GGA-PBEsol run on PtRh2V (100) (space group Ama2, no. 40), 4.3 Å thin film finished: surface formation energy = 2.39 J/m2
r²SCAN run on HfRuSb (space group F-43m), (110) surface, 8.8 Å film finished: surface formation energy = 1.56 J/m2